Simulation summary

r²SCAN+rVV10 run on wurtzite CdS, 180° domain wall, (31-40) wall plane, at +3% biaxial strain transverse to the polar axis, IDB* domain wall, kink-to-kink distance 3½ cells, step carried by the kinks already present (remark: this method missed its lab check) finished: domain-wall expansion (wall-normal) = 10 pm
transition-state theory on optB88-vdW//r²SCAN+rVV10 run on bare Mo(110) surface, reaction MoO2Cl2 → MoO2Cl2* (between the inhibitors) at a full inhibitor layer of pivalic acid (bound by tBuCOOH → C5H9O* + O* + ½ H2; 2.6 per nm²), 10 Pa gas pressure, 1.54 nm² cell (remark: not checked against measurements; from a constrained structure, not a true saddle; the inhibitors move aside, over an unknown barrier; the top may be a constrained point on the way into the layer; with estimated vibrations) finished: log10 of the net turnover frequency in s⁻¹ at 250 °C, neglecting competing reactions = -0.6, log10 of the net turnover frequency in s⁻¹ at 400 °C, neglecting competing reactions = -0.7, log10 of the net turnover frequency in s⁻¹ at 550 °C, neglecting competing reactions = -2.4
HSE06-D3(BJ)//r²SCAN+rVV10 with a CCSD(T) cluster correction run on 4H-SiC(0001) surface with each topmost Si atom capped by one OH, etch step (*C)3Si(OH) + HF(g) + H2O(g) → (*C)3SiF + H2O(g) + H2O(g) (HF replacing OH, with H2O as the proton's relay), cell area 0.98 nm² (remark: not checked against measurements; on the hexagonally stacked one of this polytype's two terraces) finished: coadsorption energy E_coads of both reactant molecules (negative = bound) = -0.87 eV, energy of reaction for infinitely separated reactants and products = -0.11 eV, reaction energy from separated reactants to adsorbed products = -1.10 eV, total desorption energy of the two gaseous products = 0.99 eV
transition-state theory on optB88-vdW//r²SCAN+rVV10 run on bare (100) face of TiN, reaction W(CO)6 → W(CO)5* + CO* at a full inhibitor layer of butanethiol (bound by BuSH → C4H9S* + ½ H2; 5.6 per nm²), less one molecule per cell,, 10 Pa gas pressure, 1.78 nm² cell (remark: not checked against measurements; an unconfirmed saddle; other bonds change too; the reference layer relaxed to a lower form; with estimated vibrations) finished: lg(k_rev/s⁻¹), T = 250 °C = 0.7
ωB97X-D3(BJ) run on gaseous Co(NH2NH)(acac), acac: acetylacetonate (remark: a ground state's spin is unsure) finished: dipole moment μ = 1.34 D
HSE06 on r²SCAN geometries run on germanium (Ge) in Fd-3m, Co on Ge's site at the 30° Shockley partial, Burgers vector 1/6⟨112⟩, line along ⟨110⟩, glide plane (111), core structure: glide set, with its core atoms paired along the line, one defect per 16.1 Å of line (remark: not checked against measurements; an electronic state is unsure) finished: equilibrium charge state q at the dislocation core for E_F = E_VBM + E_g/2 = -1 e, most stable charge state in the bulk with the Fermi level at mid-gap = -2 e, bulk defect level (0/-1) above E_v = 0.11 eV, bulk defect level (-1/-2) above E_v = 0.25 eV
ωB97M-V//r²SCAN+rVV10 run on hydroxylated m-ZrO2(-111) surface (4.5 bridging OH/nm²), reaction [C4H11O3P]* + Ru(tmm)(CO)3 → [C4H11O3P]Ru(tmm)(CO)2* + CO (Ru(tmm)(CO)3 = tricarbonyl(trimethylenemethane)ruthenium) at a full inhibitor layer of butylphosphonic acid (bound by BuPO3H2 + OH* → PC4H10O3* + H2O; 4.5 per nm²), surface cell area 1.33 nm² (remark: not checked against measurements; an unconfirmed saddle; the reference layer relaxed to a lower form) finished: E_TS relative to the separated reactants = 1.12 eV, activation barrier relative to the adsorbed state = 1.82 eV
LAK + Boltzmann transport with a constant mean free path run on PtSbSe in P213, DFT-r2SCAN optimised crystal structure (remark: the same calculation in r2SCAN missed its lab check; the mean Hall coefficient's sign depends on the scattering that is assumed) finished: ordinary R_H at 295 K (low-field limit, negative if electron-like) = 2.19 ×10⁻¹⁰ m³/C